Within LAK on r²SCAN geometries, a Zn atom (bonded to 4 O at 1.91 to 2.11 Å) in amorphous InGaZnO4 quenched at 270 K/ps (quenched sample no. 5, free of defects) (remark: such values missed their lab check; a learned potential made the glass) is found to have a quadrupole coupling C_Q of ⁶⁷Zn of 24.4 MHz.